Simulation summary

Compound  Space group  Case  Method  Remark  Result
Mn2Cr3FeO8  R-3m  -  r²SCAN  -  largest spin moment on one atom 4.058 μB
PdSnSe3  P21/m  sheet, 2 layers  HSE12s  doubtful: the k-mesh, or the interpolation on it, may be too coarse  density of states within about 0.2 eV of the Fermi level 0.295 states/eV per atom
2H-CuO2Sc  P63/mmc  Mo-on-Sc substitution (MoSc), on 1 of 8 sublattice sites  r2SCAN+rVV10  -  net spin moment of the cell 3 μB; largest spin moment on one atom 1.911 μB
Ga4SSe3  Cm  -  SevenNet-l3i5+D3(BJ) (machine-learned potential)  -  volume 23.8 Å³ per atom
AsNi5Te2  -  sheet  r2SCAN+rVV10+SOC  -  work function 4.27 eV
Cr2GaC MAX phase  P63/mmc  Pb substituting for Ga, 12.5% Pb  PBEsol  doubtful  net spin moment of the cell 0.866 μB
NbRhRuSc  F-43m  (110) face, 11.2 Å thick  LDA  -  density of states within about 0.2 eV of the Fermi level 0.742 states/eV per atom
AgNiTe2  R-3m  -  r2SCAN+rVV10  -  density of states within about 0.4 eV of the Fermi level 0.535 states/eV per atom